DFT results

Task: estimate the rMS-RPBEl result for Co₆AlGa (P4/mmm, #123) (+1.5% biaxial strain parallel to (110), zero out-of-plane strain).
Answer: net magnetization 1.11 μB/atom

Task: estimate the PBEsol result for Ta₅Fe (Cmmm, #65) (collinear AFM, moments changing sign from one (010) plane to the next).
Answer: net magnetization 0.00 μB/atom

Q: What does LDA give for CrWN2 (Cm) (-2.25% biaxial strain in the (001) plane)?
A: The net magnetization is 0.00 μB/atom.

Q: What does PBEsol give for U₂OsC₂ (I4/mmm, #139)?
A: The net magnetization is 0.02 μB/atom.

Task: estimate the MGGAC result for FeCo₂PdN (P4/mmm, #123).
Answer: net magnetization 1.36 μB/atom

Q: What does PBEsol give for FeCoC (P2/m) (spins up-up-down-down)?
A: The net magnetization is 0.00 μB/atom.

Task: estimate the HSE06 result for CrTi₂Te₄ (C2/m, #12) (ferromagnetic alignment).
Answer: net magnetization 0.27 μB/atom

Q: What does r2SCAN give for CoPd₂ (Cmcm, #63) (up-up-down-down antiferromagnetic order)?
A: The net magnetization is 0.00 μB/atom.

Q: What does HSE06 give for CrZn₃Se₄ (P4̄3m, #215) (in the ferromagnetic phase)?
A: The net magnetization is 0.50 μB/atom.

Task: estimate the optB86b-vdW result for VFeIrNi (Pmmm, #47) (-0.5% (001) biaxial strain) (remark: doubtful).
Answer: net magnetization 0.38 μB/atom

Task: estimate the r2SCAN result for Ni5Ge (C2/m) (-1% biaxial strain in the (100) plane).
Answer: net magnetization 0.28 μB/atom

Task: estimate the r2SCAN result for Sm₂YMn₄Sn₄ (Immm, #71).
Answer: net magnetization 2.50 μB/atom